Calculated properties

According to r2SCAN, SnAgTe₂ (space group No. 123) has an incompressibility of 53 GPa.
According to r2SCAN, AlCaSiH (space group No. 156) has an incompressibility of 58 GPa.
According to r2SCAN, OsMn (space group No. 221) has an incompressibility of 260 GPa.
According to r2SCAN+rVV10, chalcopyrite GaLiTe₂ has an incompressibility of 31 GPa.
According to r2SCAN, TiMnLiO₄ (space group No. 95) has an incompressibility of 124 GPa.
According to r2SCAN, GaCu₅P (space group No. 123) has an incompressibility of 138 GPa.
According to r2SCAN, W₇Hf (space group No. 123) has an incompressibility of 282 GPa.
At the r2SCAN level, Dion–Jacobson perovskite Nb₃Sr₂RbO₁₀ shows an incompressibility of 100 GPa.
At the PBEsol level, TaO (space group Pm-3m) shows an incompressibility of 284 GPa.
According to r2SCAN+rVV10, AuSb (space group No. 225) has an incompressibility of 100 GPa.
According to r2SCAN, HfTiAl (space group P63/mmc) has an incompressibility of 119 GPa.
According to r2SCAN, SnNiO₃ (space group No. 148) has an incompressibility of 185 GPa.
According to r2SCAN, Bi₃Ni₂ (space group No. 194) has an incompressibility of 62 GPa.
According to r2SCAN+rVV10, Bi₂MgLa (space group No. 129) has an incompressibility of 50 GPa.
According to r2SCAN, BaGa2SiS6 (space group P1) has an incompressibility of 37 GPa.
At the r2SCAN+rVV10 level, NbTlCl₆ (space group No. 15) shows an incompressibility of 20 GPa.